DFT results

Crystal	Space group	System	Theory	Remark	Result
Al1 Ni1	Pm-3m	random substitution of aluminum by zirconium, c = 11.8/100 per lattice site, or 24% relative to Al sites only	GGA-PBEsol	-	density of states at the Fermi level 0.52 states/(eV atom)
RuAl	Pm-3m	randomly placed Ta atoms on Al sites, 2.8 per 100 lattice sites, or 6% of the Al sites	GGA-PBEsol	-	density of states at the Fermi level 0.77 states/(eV atom)
Al3 Ti1	I4/mmm	randomly located carbon interstitial defects (C_i), D0₂₂-type, defect-to-lattice-site ratio 6.2:100	r²SCAN on PBEsol geometries	-	density of states at the Fermi level 0.31 states/(eV atom)
W	Im-3m	random substitution of tungsten by tin, c = 3.0/100 per lattice site	GGA-PBEsol	-	density of states at the Fermi level 0.43 states/(eV atom)
Al3 Cu2	P-3m1	freestanding 0.41 nm thick membrane with (11-20) surface orientation, made, thickness of 2 atomic planes	PBEsol on rescaled r²SCAN geometries	-	density of states at the Fermi level 0.325 states/(eV atom)
Ru	P6₃/mmc	random substitution of ruthenium by indium, c = 12.0/100 per lattice site	LDA on PBEsol geometries	-	density of states at the Fermi level 0.90 states/(eV atom)
Al	Fm-3m	random substitution of aluminum by molybdenum, c = 12.0/100 per lattice site	r²SCAN on PBEsol geometries	-	density of states at the Fermi level 0.42 states/(eV atom)
Al2 Au1	Fm-3m	freestanding 1.7 nm thick membrane with (110) surface orientation, made, thickness of 8 atomic planes	r²SCAN	-	density of states at the Fermi level 0.337 states/(eV atom)
PtAl	P213	free-standing 0.73 nm thick (100) film, 6 atomic layers, both faces Al/Pt-terminated and cut 0.92 Å above the next Al/Pt layer, with 4.2 F atoms/nm² adsorbed in an ordered layer on the top face	PBEsol on rescaled r²SCAN geometries	-	DOS at EF per conductor atom 0.259 states/(eV atom)
Si2 Ta1	P6₂22	freestanding 0.37 nm thick membrane with (10-10) surface orientation, made, 5 atomic planes, both surfaces truncated at the Si plane 0.66 Å above the next Si plane	PBEsol + non-self-consistent spin-orbit coupling on rescaled r²SCAN geometries	-	density of states at the Fermi level 0.521 states/(eV atom)
Si2 Ti1	Cmcm	freestanding 1.14 nm thick membrane with (110) surface orientation, made, 20 atomic planes, both surfaces truncated at the Si plane 0.40 Å above the next Si plane	PBEsol on rescaled r²SCAN geometries	-	density of states at the Fermi level 0.460 states/(eV atom)
Hf1 Si2	Cmcm	freestanding 1.7 nm thick membrane with (010) surface orientation, made, atomic layers: 11, termination: Si on Hf (both surfaces), as-cut outer layer spacing: 2.10 Å	r²SCAN	-	density of states at the Fermi level 0.340 states/(eV atom)
Ti	P6₃/mmc	freestanding 0.76 nm thick membrane with (10-10) surface orientation, made, 6 atomic layers, Ti termination top and bottom, bulk-truncated d12 = 0.85 Å	PBEsol on rescaled r²SCAN geometries	a lower magnetic state may have been missed; the relaxation wasn't fully converged; functionals differ widely on its moments	density of states at the Fermi level 1.78 states/(eV atom)
Al3 Zr1	I4/mmm	freestanding nanowire (growth direction [110], diameter 1.36 nm), Strukturbericht D0₂₃, 48 atoms per translational repeat, stoichiometry Al₃₆Zr₁₂	r²SCAN	magnetic here, unlike the bulk, perhaps spuriously; functionals differ widely on its moments; its moments gain little, and may vanish with more k-points	density of states at the Fermi level 0.443 states/(eV atom)
Hf1 N1	Fm-3m	freestanding 0.68 nm thick membrane with (100) surface orientation, made, thickness of 3 atomic planes	r²SCAN	-	density of states at the Fermi level 0.329 states/(eV atom)
Al3 Zr4	P6/mmm	randomly distributed Al vacancies, c = 6.2/100 per lattice site, or 14% relative to Al sites only	r²SCAN on PBEsol geometries	-	density of states at the Fermi level 0.58 states/(eV atom)
Co1 Si2	Fm-3m	random substitution of cobalt by rhodium, c = 2.9/100 per lattice site, or 9% relative to Co sites only	LDA on PBEsol geometries	-	density of states at the Fermi level 0.32 states/(eV atom)
NiSi	Pnma	randomly placed Zn atoms on Si sites, 12.0 per 100 lattice sites, or 24% of the Si sites	LDA on PBEsol geometries	a cell changed shape, which a film might not allow	density of states at the Fermi level 0.29 states/(eV atom)
Al3 Ni1	Pnma	randomly distributed Al vacancies, c = 6.2/100 per lattice site, or 8% relative to Al sites only	GGA-PBEsol	the lattice partly rebuilt itself on relaxing; a cell changed shape, which a film might not allow; not fully relaxed	density of states at the Fermi level 0.31 states/(eV atom)
Al1 Sc2	P6₃/mmc	random substitution of scandium by aluminum, c = 5.9/100 per lattice site, or 9% relative to Sc sites only	r²SCAN on PBEsol geometries	-	density of states at the Fermi level 0.88 states/(eV atom)
PtAl2	Fm-3m	randomly placed Pt atoms on Al sites, 5.8 per 100 lattice sites, or 9% of the Al sites	LDA on PBEsol geometries	-	density of states at the Fermi level 0.42 states/(eV atom)
Al3 Hf1	I4/mmm	freestanding nanowire (growth direction [110], diameter 0.56 nm), D0_22, 8-atom repeat unit (Al₆Hf₂)	r²SCAN	partly reconstructed from the ideal cut; magnetic here, unlike the bulk, perhaps spuriously; functionals differ widely on its moments	density of states at the Fermi level 0.406 states/(eV atom)
Cu	Fm-3m	random substitution of copper by hafnium, c = 12.0/100 per lattice site	GGA-PBEsol	-	density of states at the Fermi level 0.41 states/(eV atom)
Al3Sc	Pm-3m	randomly placed Cl atoms on Al sites, 5.8 per 100 lattice sites, or 8% of the Al sites	r²SCAN on PBEsol geometries	many defects may have changed form on relaxing	density of states at the Fermi level 0.37 states/(eV atom)